Sn3Ir2Ca2 in C2/m, #12, 119Sn Mössbauer spectroscopy by DFT (r2SCAN) -> average Mössbauer isomer shift (IS) referenced to CaSnO3 or SnO2 1.74 mm/s
Sn2HfCuS5 in Cmc2_1, #36, 119Sn Mössbauer spectroscopy by DFT (r2SCAN) -> average Mössbauer isomer shift (IS) referenced to CaSnO3 or SnO2 3.38 mm/s
Sn4Pt2SrBa in Amm2, #38, 119Sn Mössbauer spectroscopy by DFT (r2SCAN) -> average Mössbauer isomer shift (IS) referenced to CaSnO3 or SnO2 2.06 mm/s
Sn6Co6Zr in P6/mmm, #191, 119Sn Mössbauer spectroscopy by DFT (r2SCAN) -> average Mössbauer isomer shift (IS) referenced to CaSnO3 or SnO2 1.65 mm/s
Ca4Ga2Sn5 in P2/m, 119Sn Mössbauer spectrum by DFT (r2SCAN) -> average Mössbauer isomer shift (IS) referenced to CaSnO3 or SnO2 2.16 mm/s
Pd4GaSn2 in P1, 119Sn Mössbauer spectrum by DFT (r2SCAN) -> average Mössbauer isomer shift (IS) referenced to CaSnO3 or SnO2 1.83 mm/s
Sn4AlAg3Ca2 in P-4m2, #115, 119Sn Mössbauer spectroscopy by DFT (r2SCAN) -> average Mössbauer isomer shift (IS) referenced to CaSnO3 or SnO2 1.95 mm/s
Sn3ZnPd4Ca2 in P-4m2, #115, 119Sn Mössbauer spectroscopy by DFT (r2SCAN) -> average Mössbauer isomer shift (IS) referenced to CaSnO3 or SnO2 1.77 mm/s
BiSn3In in Pnma, #62, 119Sn Mössbauer spectroscopy by r2SCAN+rVV10 -> average Mössbauer isomer shift (IS) referenced to CaSnO3 or SnO2 2.77 mm/s
Sn6FeY2 in Cmmm, #65, 119Sn Mössbauer spectroscopy by DFT (r2SCAN) -> average Mössbauer isomer shift (IS) referenced to CaSnO3 or SnO2 2.10 mm/s
Sn4Ag3ScLa2 in P-4m2, #115, 119Sn Mössbauer spectroscopy by DFT (r2SCAN) -> average Mössbauer isomer shift (IS) referenced to CaSnO3 or SnO2 1.91 mm/s
Sn8Au3Ba3 in C2/m, #12, 119Sn Mössbauer spectroscopy by DFT (r2SCAN) -> average Mössbauer isomer shift (IS) referenced to CaSnO3 or SnO2 2.33 mm/s
BiSn5 in P6/mmm, #191, 119Sn Mössbauer spectroscopy by DFT (r2SCAN) -> average Mössbauer isomer shift (IS) referenced to CaSnO3 or SnO2 2.65 mm/s
Sn2AuPdLa in P2_1/m, #11, 119Sn Mössbauer spectroscopy by DFT (r2SCAN) -> average Mössbauer isomer shift (IS) referenced to CaSnO3 or SnO2 1.88 mm/s
Sn6Te5Se in C2/m, 119Sn Mössbauer spectrum by r2SCAN+rVV10 -> average Mössbauer isomer shift (IS) referenced to CaSnO3 or SnO2 3.52 mm/s
Sn7ZnBa2 in P-4m2, #115, 119Sn Mössbauer spectroscopy by DFT (r2SCAN) -> average Mössbauer isomer shift (IS) referenced to CaSnO3 or SnO2 2.27 mm/s